Task: estimate the DFT-PBEsol result for Na$_{6}$BiP in P-3m1 (2 + 2 superlattice).
Answer: D$_{calc}$ 2.929 g/cm^3, average nearest-neighbour interatomic distance 2.969 Å, lattice parameter a 5.187 Å, lattice parameter c 18.39 Å, average nearest-neighbor distance around Bi (CN = 11) 3.262 Å and average nearest-neighbor distance around P (CN = 11) 3.162 Å

Task: estimate the DFT-PBE result for Zr2MoWN4 in P-6m2 (2 + 2 superlattice).
Answer: D$_{calc}$ 8.325 g/cm^3, average nearest-neighbour interatomic distance 2.117 Å, lattice parameter a 3.667 Å, lattice parameter c 17.76 Å, average nearest-neighbor distance around W (CN = 5) 2.151 Å and average nearest-neighbor distance around Mo (CN = 5) 2.166 Å

Q: What does DFT-PBE give for rubidium niobate (RbNbO$_{3}$) in P4mm?
A: The D$_{calc}$ is 4.428 g/cm^3, the average nearest-neighbour interatomic distance is 2.104 Å, the lattice parameter a is 3.847 Å, the lattice parameter c is 5.737 Å and the average nearest-neighbor distance around Rb (CN = 12) is 3.261 Å.

Task: estimate the DFT-PBE result for Y$_{2}$TaNbO$_{8}$ in P-4m2 (1 + 1 superlattice).
Answer: D$_{calc}$ 5.360 g/cm^3, average nearest-neighbour interatomic distance 2.026 Å, lattice parameter a 4.020 Å, lattice parameter c 11.11 Å, average nearest-neighbor distance around Nb (CN = 6) 2.011 Å and average nearest-neighbor distance around Ta (CN = 6) 2.013 Å

Q: What does DFT-PBEsol give for GaInAsSb in R3m?
A: The D$_{calc}$ is 5.579 g/cm^3, the average nearest-neighbour interatomic distance is 2.547 Å, the lattice parameter a is 4.314 Å, the lattice parameter c is 21.12 Å and the average nearest-neighbor distance around In (CN = 4) is 2.687 Å.

Q: What does DFT-PBE give for MoWRu4Co2 in P-6m2 (2 + 2 superlattice)?
A: The D$_{calc}$ is 12.11 g/cm^3, the average nearest-neighbour interatomic distance is 2.611 Å, the lattice parameter a is 2.731 Å, the lattice parameter c is 34.06 Å, the average nearest-neighbor distance around Mo (CN = 12) is 2.725 Å and the average nearest-neighbor distance around W (CN = 12) is 2.732 Å.

Q: What does DFT (r2SCAN) give for CaAlIn in P-4m2 (2 + 2 superlattice)?
A: The D$_{calc}$ is 4.197 g/cm^3, the average nearest-neighbour interatomic distance is 3.009 Å, the lattice parameter a is 5.872 Å, the lattice parameter c is 8.348 Å, the average nearest-neighbor distance around Al (CN = 6) is 2.881 Å and the average nearest-neighbor distance around In (CN = 6) is 3.003 Å.

Q: What does DFT-PBE give for CdHgZn2Se4 in P3m1 (2 + 2 superlattice)?
A: The D$_{calc}$ is 5.871 g/cm^3, the average nearest-neighbour interatomic distance is 2.543 Å, the lattice parameter a is 4.218 Å, the lattice parameter c is 27.89 Å, the average nearest-neighbor distance around Hg (CN = 4) is 2.672 Å and the average nearest-neighbor distance around Cd (CN = 4) is 2.652 Å.